* tetragonal Cu2ZnSnS4 (I-42m), +1.5% [110] uniaxial strain: BEEF-vdW energy relative to the unstrained structure 1.064 meV/atom, uniaxial stress (+ tensile, − compressive) 1.153 GPa
* hexagonal Hf4MgC2As (P-6m2), -0.8% [0001] uniaxial strain: SevenNet-l3i5 (machine-learned potential) energy relative to the unstrained structure 0.317 meV/atom, uniaxial stress (+ tensile, − compressive) -0.736 GPa
* trigonal Ca3Mg2Au2P4 (P-3m1), [0001]–[1-100] shear strain: +3.6%: GAM energy relative to the unstrained structure 2.466 meV/atom, stress in shear 1.033 GPa
* orthorhombic Co5Ga6 (Immm), +2% strain along the [100] axis, no transverse cell relaxation: r2SCAN energy relative to the unstrained structure 4.335 meV/atom, uniaxial stress (+ tensile, − compressive) 5.858 GPa
* Ga3PAsSb (P3m1), +2% uniaxial strain along [0001]: r2SCAN energy relative to the unstrained structure 3.834 meV/atom, uniaxial stress (+ tensile, − compressive) 2.618 GPa
* MoFe2B4 (Immm), +2% biaxial strain in the (001) plane: MACE-MPA-0 (machine-learned potential) energy relative to the unstrained structure 10.74 meV/atom, mean biaxial stress (tension positive) 9.998 GPa
* CaSn4Se5 (R-3m), +2.4% shear strain between [0001] and [11-20]: BEEF-vdW energy relative to the unstrained structure 1.951 meV/atom, stress in shear 0.905 GPa
* trigonal TiW2CrN4 (P3m1), (0001) in-plane biaxial strain of -3.6%, no out-of-plane cell relaxation: CHGNet 0.3.0 (machine-learned potential) energy relative to the unstrained structure 44.72 meV/atom, mean biaxial stress (tension positive) -23.80 GPa
* ThCr2Si2-type BaCu2S2, +1.5% strain along the [110] axis, no transverse cell relaxation: vdW-DF-cx energy relative to the unstrained structure 1.523 meV/atom, uniaxial stress (+ tensile, − compressive) 1.570 GPa
* cubic FeSi2 (Fm-3m), [110]–[001] shear strain: +4.5%: PET-OMat-S (machine-learned potential) energy relative to the unstrained structure 5.260 meV/atom, stress in shear 2.830 GPa
* tetragonal Mo5Ge3 (I4/mcm), -0.75% [001] uniaxial strain: PET-OMAD-S (machine-learned potential) energy relative to the unstrained structure 0.821 meV/atom, uniaxial stress (+ tensile, − compressive) -2.389 GPa
* tetragonal Pb4SnS3Se2 (I4/mmm), -2% [110] uniaxial strain: PET-MAD-S 1.6 (machine-learned potential) energy relative to the unstrained structure 4.546 meV/atom, uniaxial stress (+ tensile, − compressive) -2.698 GPa
* B20 RuSi, +2.4% [110] uniaxial strain: PET-OMAD-S (machine-learned potential) energy relative to the unstrained structure 5.258 meV/atom, uniaxial stress (+ tensile, − compressive) 5.500 GPa
* hexagonal Co5Al (P-62m), (0001) in-plane biaxial strain of -1%: EAM (force field) energy relative to the unstrained structure 2.731 meV/atom, mean biaxial stress (tension positive) -4.193 GPa
* monoclinic Si2CO6 (C2), (001) in-plane biaxial strain of +1%: PBEsol energy relative to the unstrained structure 0.723 meV/atom, mean biaxial stress (tension positive) 1.531 GPa
* NbNi (Pmma), +2.4% uniaxial strain along [001]: r2SCAN (remark: doubtful) energy relative to the unstrained structure 3.809 meV/atom
* rhombohedral Cd5Hg2Te7 (R3m), (0001) in-plane biaxial strain of -1.5%: PET-MAD-S 1.6 (machine-learned potential) energy relative to the unstrained structure 2.969 meV/atom, mean biaxial stress (tension positive) -0.966 GPa
* orthorhombic Ta3NbRu3Co (Amm2), [100]–[001] shear strain: +4.5%: r2SCAN energy relative to the unstrained structure 5.064 meV/atom, stress in shear 2.400 GPa
* rhombohedral CoAg (R-3m), (0001) in-plane biaxial strain of +1.6%: SevenNet-0 (machine-learned potential) energy relative to the unstrained structure 6.957 meV/atom, mean biaxial stress (tension positive) 4.548 GPa
* trigonal Ir2Ni (P-3m1), (11-20) in-plane biaxial strain of +1.5%, no out-of-plane cell relaxation: MACE-MPA-0 (machine-learned potential) energy relative to the unstrained structure 12.86 meV/atom, mean biaxial stress (tension positive) 9.711 GPa
* triclinic C14H12O8S4 (P-1), +3.6% strain along the [100] axis, no transverse cell relaxation: PET-OMat-S+D3(BJ) (machine-learned potential) energy relative to the unstrained structure 1.171 meV/atom, uniaxial stress (+ tensile, − compressive) 0.904 GPa
* monoclinic Ag5SbS4 (C2/m), +2% [100] uniaxial strain: PBEsol energy relative to the unstrained structure 1.554 meV/atom, uniaxial stress (+ tensile, − compressive) 1.295 GPa
* rhombohedral Sb2Se2Te (R3m), [11-20]–[1-100] shear strain: +0.75%: r2SCAN+D4 energy relative to the unstrained structure 0.161 meV/atom, stress in shear 0.234 GPa
* orthorhombic PdGeS (Pca21), (010) in-plane biaxial strain of -0.75%: PET-MAD-S 1.6 (machine-learned potential) energy relative to the unstrained structure 1.442 meV/atom, mean biaxial stress (tension positive) -1.820 GPa
* Sr2Ca2AsBiO (I4mm), +1.5% biaxial strain in the (110) plane: PET-OMat-S+D3(BJ) (machine-learned potential) energy relative to the unstrained structure 4.041 meV/atom, mean biaxial stress (tension positive) 1.589 GPa
* orthorhombic BaAu2AlGa (Pmm2), [010]–[001] shear strain: +2.4%: MACE-MPA-0 (machine-learned potential) energy relative to the unstrained structure 1.178 meV/atom, stress in shear 0.669 GPa
* monoclinic Y2In4O9 (Cm), (001) in-plane biaxial strain of -1%: PBEsol energy relative to the unstrained structure 2.520 meV/atom, mean biaxial stress (tension positive) -2.947 GPa
* trigonal In3AlNAs3 (P3m1), (0001) in-plane biaxial strain of -1.2%: GFN1-xTB (tight binding) energy relative to the unstrained structure 1.987 meV/atom, mean biaxial stress (tension positive) -1.137 GPa
* trigonal Ga6NP5 (P3m1), (0001) in-plane biaxial strain of +0.5%: PET-OMat-S (machine-learned potential) energy relative to the unstrained structure 0.547 meV/atom, mean biaxial stress (tension positive) 0.897 GPa
* rhombohedral LaYScAlO6 (R3), -1.5% [11-20] uniaxial strain: LDA energy relative to the unstrained structure 2.040 meV/atom, uniaxial stress (+ tensile, − compressive) -3.620 GPa
* In3Al2Sb2As3 (Imm2), +3% biaxial strain in the (010) plane, other dimensions held: PBEsol energy relative to the unstrained structure 19.15 meV/atom, mean biaxial stress (tension positive) 3.384 GPa
* monoclinic Hf2ZrVMn2Si4 (Cm), +2.4% strain along the [010] axis, no transverse cell relaxation: PET-OMAD-S (machine-learned potential) energy relative to the unstrained structure 6.806 meV/atom, uniaxial stress (+ tensile, − compressive) 5.962 GPa